Q: What does r2SCAN+rVV10 give for the band of the torsion of OH bonded to Si (one mode per cell) at the reacting site after the step O-H* + HfCp(NMe2)3 → O-Hf(NMe2)3* + CpH on (101) surface of α-cristobalite SiO2 with 4.9 Q³ silanols/nm² (1.6 nm² per periodic cell) (remark: not checked against measurements; the product may have lower forms)?
A: The infrared intensity (per cell, field normal to the surface) is 17 km/mol.